Simulation summary

According to PBEsol, Na3Sr3P2Sb (space group P-62m, hexagonal) has an electron effective mass m* of 0.19 m0.